First-principles data

Within HSE06, the neutral point defect V_Se (next to 4 Pd) in Pd5CuSe8 [I-4m2] (28 atoms/cell) is found to have a density of states within about 0.4 eV of the Fermi level of 0.353 states/eV per atom.